Computed values

tetragonal OsCrO6 [P4/mbm, No. 127], (001) in-plane biaxial strain of -0.5% by r2SCAN meta-GGA => strain perpendicular to the (001) plane 0.047 %
Ca2TiGeN4 [I-4], -2% biaxial strain in the (001) plane by DFT (PBEsol) => strain perpendicular to the (001) plane 4.825 %
In2SbBi [P4mm], +1.5% biaxial strain in the (001) plane by PBE+D3(BJ) => strain perpendicular to the (001) plane -2.235 %
tetragonal YNaAsBr [P4/mmm, No. 123], (001) in-plane biaxial strain of -3% by DFT (PBEsol) => strain perpendicular to the (001) plane 1.035 %
tetragonal Al6CoRhRu4 [P4mm, No. 99], (001) in-plane biaxial strain of +1.5% by DFT (PBEsol) => strain perpendicular to the (001) plane -1.133 %
CaBe2Ge2-type Ni2LaAs2, (001) in-plane biaxial strain of -3.6% by DFT (PBE) => strain perpendicular to the (001) plane 4.096 %
ThPt2Si2 [P4/nmm], -1% biaxial strain in the (001) plane by r2SCAN meta-GGA => strain perpendicular to the (001) plane 1.087 %
RbLaAu4O8 [I-4], -3.6% biaxial strain in the (001) plane by DFT (PBEsol) => strain perpendicular to the (001) plane 2.738 %